Calculated properties

Formula  System  Method  Remark  Al 2p3/2 binding energy shift relative to the substrate peak [eV]
amorphous Al2O3 surface at a coverage of 7.2 F atoms per nm²  surface Al atom (bonded to 2 F and O, and to 2 F of the adsorbate; 0.9 Å below the adsorbate-free surface's top heavy atom) beside reacted NF3 (split into NO (with O from the slab, with no bond to the surface) and 3 × F (on Al)), θ = 0.90 nm⁻²  PBEsol ΔSCF on r²SCAN+rVV10 geometries  its lab check passed, but had no case like this; one small patch, and a learned potential made the glass; the surface is metastable, as it has a lower form; other products may be lower  0.79